Computed values

We ran PET-OMat-S+D3(BJ) (machine-learned potential) on BiBr3 (bismuth bromide) in P6_322 (under biaxial strain of -4.5% in the (0001) plane) and found that its ΔE vs. the undeformed cell is 16.63 meV/atom and its mean in-plane stress (negative in compression) is -1.916 GPa.
We ran r²SCAN+rVV10 on Zn2InAlO5 (zinc indium aluminum oxide) in P6_3/mmc (under biaxial strain of -1% in the (0001) plane) and found that its ΔE vs. the undeformed cell is 2.153 meV/atom and its mean in-plane stress (negative in compression) is -3.099 GPa.
We ran PET-OMat-S (machine-learned potential) on ordered Zr0.4Ti0.6N in R-3m (+2% axial strain in the [1-100] direction) and found that its ΔE vs. the undeformed cell is 4.166 meV/atom and its axial stress under uniaxial loading (tensile positive) is 6.280 GPa.
We ran CHGNet 0.3.0 (machine-learned potential) on monoclinic Gd2O3 (-3.6% biaxial strain in (001), no Poisson relaxation) and found that its ΔE vs. the undeformed cell is 39.26 meV/atom and its mean in-plane stress (negative in compression) is -12.77 GPa.
When beta-SiC (under biaxial strain of +1% in the (001) plane) is calculated with Tersoff (force field), the ΔE vs. the undeformed cell is 2.671 meV/atom and the mean in-plane stress (negative in compression) is 4.090 GPa.
When KLaO2 in R-3m (+3.6% biaxial strain in the (10-10) plane, other dimensions held) is calculated with LDA, the ΔE vs. the undeformed cell is 22.47 meV/atom and the mean in-plane stress (negative in compression) is 5.438 GPa.
When ScPb2TaO6 in Amm2 (+0.5% uniaxial strain along [001]) is calculated with PBEsol, the ΔE vs. the undeformed cell is 0.148 meV/atom and the axial stress under uniaxial loading (tensile positive) is 0.687 GPa.
When AlBNP in P-6m2 (under biaxial strain of -1% in the (0001) plane) is calculated with PBE+D3, the ΔE vs. the undeformed cell is 5.568 meV/atom and the mean in-plane stress (negative in compression) is -6.047 GPa.
When AgCuO (silver copper oxide) in Cmcm (under biaxial strain of -1.5% in the (100) plane) is calculated with PET-OMat-S (machine-learned potential), the ΔE vs. the undeformed cell is 1.260 meV/atom and the mean in-plane stress (negative in compression) is -1.002 GPa.
We ran PET-OMat-S (machine-learned potential) on Ge4SnC3 in P3m1 (+1.5% biaxial strain in (0001), no Poisson relaxation) and found that its ΔE vs. the undeformed cell is 4.618 meV/atom and its mean in-plane stress (negative in compression) is 2.930 GPa.
We ran PBE on LuScTa2O8 (lutetium scandium tantalum oxide) in Cm (uniaxial strain ∥ [100]: -3%, transverse dimensions constant) and found that its ΔE vs. the undeformed cell is 10.72 meV/atom and its axial stress under uniaxial loading (tensile positive) is -7.589 GPa.
When Ca3PbF8 (calcium lead fluoride) in Cmmm (under biaxial strain of -1.5% in the (001) plane) is calculated with PBE, the ΔE vs. the undeformed cell is 2.788 meV/atom and the mean in-plane stress (negative in compression) is -1.785 GPa.
When Cu2ZnSnS4 (copper zinc tin sulfide) in I-4 (under biaxial strain of -0.8% in the (001) plane) is calculated with MACE-MPA-0 (machine-learned potential), the ΔE vs. the undeformed cell is 0.518 meV/atom and the mean in-plane stress (negative in compression) is -0.516 GPa.
When Mg2Cd4Se3Te3 in P3m1 (uniaxial strain ∥ [11-20]: -2.4%, transverse dimensions constant) is calculated with MACE-MPA-0+D3(BJ) (machine-learned potential), the ΔE vs. the undeformed cell is 3.382 meV/atom and the axial stress under uniaxial loading (tensile positive) is -1.467 GPa.
We ran PET-OMat-S (machine-learned potential) on Y6ScInN8 (yttrium scandium indium nitride) in P2/m (under biaxial strain of -0.5% in the (001) plane) and found that its ΔE vs. the undeformed cell is 0.800 meV/atom and its mean in-plane stress (negative in compression) is -1.831 GPa.
We ran PET-OMat-S+D3(BJ) (machine-learned potential) on ordered Sc0.8In0.2N in I4/m (+2% biaxial strain in (001), no Poisson relaxation) and found that its ΔE vs. the undeformed cell is 12.88 meV/atom and its mean in-plane stress (negative in compression) is 8.390 GPa.
When YGaN2 in P3m1 (-1.2% biaxial strain in the (0001) plane) is calculated with HSE06 (remark: doubtful: it includes the strain energy of another functional's geometry), the ΔE vs. the undeformed cell is 3.264 meV/atom.
When In2AlAsSb2 in Imm2 (under biaxial strain of +3.6% in the (100) plane) is calculated with r2SCAN, the ΔE vs. the undeformed cell is 24.94 meV/atom and the mean in-plane stress (negative in compression) is 3.455 GPa.
We ran PET-OMAD-S (machine-learned potential) on HfSe2 in P21/c (+2% biaxial strain in the (100) plane, other dimensions held) and found that its ΔE vs. the undeformed cell is 8.789 meV/atom and its mean in-plane stress (negative in compression) is 3.011 GPa.
We ran CHGNet 0.3.0 (machine-learned potential) on the Fe-Ru compound FeRu in Pm-3m (+2% biaxial strain in (001), no Poisson relaxation) and found that its ΔE vs. the undeformed cell is 7.882 meV/atom and its mean in-plane stress (negative in compression) is 5.196 GPa.
When Nb4AsP3 in Pmm2 (+1.5% uniaxial strain along [010], other dimensions held) is calculated with SevenNet-l3i5 (machine-learned potential), the ΔE vs. the undeformed cell is 3.405 meV/atom and the axial stress under uniaxial loading (tensile positive) is 4.306 GPa.
When Tl8C4Te2SeS in R3m (under biaxial strain of +2% in the (11-20) plane) is calculated with PET-OMat-S+D3(BJ) (machine-learned potential), the ΔE vs. the undeformed cell is 6.065 meV/atom and the mean in-plane stress (negative in compression) is 1.874 GPa.
When In2GaAlN4 in I-4 (+3% biaxial strain in the (001) plane) is calculated with PBEsol, the ΔE vs. the undeformed cell is 12.60 meV/atom and the mean in-plane stress (negative in compression) is 5.083 GPa.
When GeMoO5 in Pmn2_1 (+1.5% axial strain in the [010] direction) is calculated with PBEsol (remark: doubtful), the ΔE vs. the undeformed cell is 3.061 meV/atom.
When La2O3 (lanthanum oxide) in P6/mmm (under biaxial strain of +2% in the (0001) plane) is calculated with PBE, the ΔE vs. the undeformed cell is 9.806 meV/atom and the mean in-plane stress (negative in compression) is 3.281 GPa.
When Sc2GeHfO7 in Cm (under biaxial strain of +2% in the (001) plane) is calculated with PBE, the ΔE vs. the undeformed cell is 6.830 meV/atom and the mean in-plane stress (negative in compression) is 4.074 GPa.
When GeSc2Se2Te2 in I-4m2 (+3% axial strain in the [100] direction) is calculated with PBEsol, the ΔE vs. the undeformed cell is 8.791 meV/atom and the axial stress under uniaxial loading (tensile positive) is 3.538 GPa.
We ran PET-OMat-S (machine-learned potential) on WTi3O8 (tungsten titanium oxide) in P2/m (+2.25% [010]/[001] shear strain) and found that its ΔE vs. the undeformed cell is 0.227 meV/atom and its τ is 1.444 GPa.
We ran EAM (force field) on the Fe-Co-Ni compound Fe3Co2Ni7 in Pmm2 (+3.6% biaxial strain in (001), no Poisson relaxation) and found that its ΔE vs. the undeformed cell is 26.93 meV/atom and its mean in-plane stress (negative in compression) is 9.703 GPa.
We ran CHGNet 0.3.0 (machine-learned potential) on the Hf-W-Co compound HfWCo in Fmmm (under biaxial strain of +1.5% in the (100) plane) and found that its ΔE vs. the undeformed cell is 4.478 meV/atom and its mean in-plane stress (negative in compression) is 3.109 GPa.
We ran PBEsol on MgSe2O5 in C2/c (-2.4% axial strain in the [001] direction) and found that its ΔE vs. the undeformed cell is 1.312 meV/atom and its axial stress under uniaxial loading (tensile positive) is -1.124 GPa.
We ran PBE on Sr2AsH in P4/mmm (-3% biaxial strain in (001), no Poisson relaxation) and found that its ΔE vs. the undeformed cell is 17.10 meV/atom and its mean in-plane stress (negative in compression) is -3.583 GPa.